Calculated properties

compound	system	functional	remark	energy change from the isolated neutral site and gaseous HF to the initial state [eV]	energy of the transition state with respect to the neutral site plus free HF [eV]	final-state energy, EFS, with the bare neutral site and HF in the gas phase as the energy zero [eV]
near-interface Si-O bond (regular, non-defective) in the SiO2/Si0.75Ge0.25(001) stack, Si0.75Ge0.25 strained to Si	0.8 Å into the amorphous SiO2 from interface 1, total charge 0, reaction: Si-O + HF → Si-F + H-O	r2SCAN meta-GGA	one path at one site in one model; not checked against measurements	-0.21	1.51	1.12